β-Li3N, compare: structure | PBE against the same structure | energy in PBE above the lower structure in its try's report 18 meV per atom